DFT results

| Crystal | Symmetry | Functional | Net moment [μB/atom] |
|---|---|---|---|
| PuMg2RbCl8 | P-1, No. 2 | r2SCAN+rVV10 | 0.42 |
| CoMnHf2 | Fm-3m, No. 225 | r2SCAN | 0.00 |
| K2Co(SeO3)2 | C2/m | r2SCAN+U | 0.00 |
| BiCuRh2 | Fm-3m, No. 225 | r2SCAN | 0.04 |
| AlFeLa4 | P-1, No. 2 | r2SCAN | 0.00 |
| ZnCo3B2 | C2/m, No. 12 | r2SCAN | 0.00 |
| Rh5InS8 | F-43m, No. 216 | r2SCAN | 0.14 |
| RhNi3Ti4 | R-3m, No. 166 | r2SCAN | 0.20 |
| FeCoGa | I4mm | r2SCAN | 0.00 |
| CoCs2Br4 | P21/m, No. 11 | r2SCAN+U+rVV10 | 0.00 |
| NaCuAsO4 | P21/c | r2SCAN+U | 0.00 |
| Mo2Cu3O10 | P21/c, No. 14 | r2SCAN | 0.07 |
| Cs2Li2RhO4 | Immm | r2SCAN | 0.00 |
| CrTl2Cl4 | I4/mmm, No. 139 | r2SCAN+U+rVV10 | 0.57 |
| FeKRbO3 | P-1, No. 2 | r2SCAN+U | 0.00 |
| Cu2AsF6 | C2/c, No. 15 | r2SCAN+rVV10 | 0.11 |
| CoSc2B6 | Pbam, No. 55 | r2SCAN | 0.12 |
| MnCaTeO6 | P-31c, No. 163 | r2SCAN+U | 0.00 |
| TaCu2F8 | P-3m1, No. 164 | r2SCAN | 0.09 |
| Mn3K2F8 | C2/m, No. 12 | r2SCAN+U | 1.15 |
| Zn8Cu5Mn | C2, No. 5 | r2SCAN | 0.30 |
| SrCa7Mn7TiO23 | P1 | r2SCAN+U | 0.59 |
| PdTiAs | Pnma, No. 62 | r2SCAN | 0.31 |
| TaV2O6 | Amm2 | r2SCAN+U | 0.33 |
| elpasolite CeKCs2F6 | - | r2SCAN+U | 0.10 |
| CoMn2 | Imma, No. 74 | r2SCAN | 1.65 |
| FeCuP2O7 | P1, No. 1 | r2SCAN+U | 0.00 |
| PtMnHf2 | P4/mmm, No. 123 | r2SCAN | 0.51 |
| Mg2MnAsO6 | P1 | r2SCAN+U | 0.00 |
| Al3MnLa3Ge2 | P-62m, No. 189 | r2SCAN | 0.00 |
| Pd3MnLa2Sb4 | P-4m2, No. 115 | r2SCAN | 0.00 |
| In2HfSc5 | Pbam, No. 55 | r2SCAN | 0.54 |